First-principles data

formula, space group, method, magnetization M [Bohr magnetons per atom]
Mg2CdO3, P-3m1, r²SCAN, 0.00
WUO6, P2_1, r2SCAN+U, 0.00
HfBaS3, R-3, r²SCAN, 0.00
BeMgS2, Pna2_1, r2SCAN+rVV10, 0.00
GeWO4, Cmmm, r2SCAN+U, 0.00
CuMgAs, I-4c2, r²SCAN, 0.00
Cs4Zn7Sn6Sb10, R3c, HSE, 0.00
cubic ReO3, Pm-3m, r²SCAN, 0.00